{"formula": "Cs4Sb2O5", "sg": "Cm, monoclinic", "case": "neutral antimony vacancy (V_Sb) (site 2 of 2), 44-atom host supercell", "xc": "AM05", "remark": "doubtful: the moment doesn't fit the electron count, so bands are partly filled on this k-mesh", "total magnetic moment per cell [μB]": 1.147, "maximum local spin moment [μB]": 0.847}
{"formula": "CdZn4Se2Te3", "sg": "Cm", "case": "(010) surface, 6.3 Å film", "xc": "HISS", "valence band maximum below the vacuum level [eV]": 6.21}
{"formula": "AlIn2As2Sb", "sg": "I-4m2, tetragonal", "xc": "HSE", "average volume per atom [Å^3/atom]": 28.4}
{"formula": "sodium indium sulfide Na5InS4", "sg": "P21/m, monoclinic", "xc": "HSE", "calculated widest band gap in the vicinity of the Fermi level [eV]": 3.085, "calculated E_LUMO − E_HOMO [eV]": 3.085}